We ran r2SCAN ΔSCF on r2SCAN+rVV10 geometries on a surface Cu atom (bonded to 9 Cu, and to Ge of the adsorbate; level with the adsorbate-free surface's top heavy atom) beside intact adsorbed GeH2 on bare Cu(111) surface (surface coverage 1.14 nm⁻²) (remark: its lab check passed, but had no case like this; at best metastable, as a reacted form is lower) and found that its Cu 2p3/2 XPS peak position on a Fermi-referenced binding-energy scale calibrated with one measured line is 932.86 eV, its Cu 2p3/2 binding energy shift relative to the substrate peak is 0.06 eV, its initial-state Cu 2p3/2 chemical shift referenced to the substrate signal is 0.12 eV and its final-state component of the Cu 2p3/2 CLS (referenced to the substrate line) is -0.06 eV.